Calculated properties

r2SCAN+rVV10 gives the etch step *NiBr + *Br → NiBr2(g) (the Ni is an adatom, and takes Br from the terrace) on NiAl(110) with 4.3 Br per square nanometre adsorbed on its terrace (0.92 nm² cell) (remark: a structure isn't fully relaxed) a Bader charge of the reacting Al atom at the transition state of 1.79 e and a Bader charge of the reacting Br atom at the transition state of -0.67 e. r2SCAN+rVV10 predicts that the etch step *RuF3 + *F → RuF4(g) (the Ru is an adatom, and takes F from the terrace) on RuAl(110) with 1.0 F per square nanometre adsorbed on its terrace (1.00 nm² cell) (remark: r2SCAN+rVV10's magnetism here may be an artefact) has a Bader charge of the reacting Al atom at the transition state of 1.82 e and a Bader charge of the reacting F atom at the transition state of -0.68 e. r2SCAN+rVV10 predicts that the reaction H2(g) + CH3* → H* + CH4(g) (exchange with a surface group; the molecule's H atom bonds to the surface group's C atom, and the rest of the molecule stays on the surface) at a surface Al atom on otherwise clean (110)-oriented AlAs surface (a neighbouring As bears H, 1.36 nm² cell) has a Bader charge of the reacting Al atom at the transition state of 2.15 e and a Bader charge of the reacting C atom at the transition state of -0.69 e. r2SCAN+rVV10 gives the reaction O-H* + Al(OMe)3 → O-Al(OMe)2* + MeOH (first ligand exchange) on α-cristobalite SiO2(101) with a single-silanol density of 4.9 nm⁻² (1.63 nm² cell) (remark: charges from the smooth valence density) a Bader charge of the reacting Al atom at the transition state of 2.48 e.